Computed values

An As substitutional on Se (next to 1 Mn and 2 Pt) in a sheet of MnPt₂Se₆ (sublattice concentration 1/18) was studied in r²SCAN, where its substitution energy E_sub equals 1.13 eV.

A (110) film of Y3Au2Zn (about 13 Å thick, with Ag for the outermost Au) was studied in optPBE-vdW, where its electron work function equals 3.59 eV.